When the reaction Zn(CH3)2(g) → ZnCH3* + CH3* (dissociative adsorption; ZnCH3 goes to the As atom and CH3 to the Ga atom) at two top atoms that surface each other across a trough (bare Ga and bare As) on clean GaAs (110) (1.35 nm² cell) is calculated with r²SCAN+rVV10, the R(Zn-As) in the transition-state geometry, new bond is 2.72 Å, the R(C-Ga) in the transition-state geometry, new bond is 2.24 Å, the transition-state interatomic distance of the Zn–C bond broken in the reaction is 2.06 Å and the lower bound on ν_imag at the transition state is 181 cm⁻¹.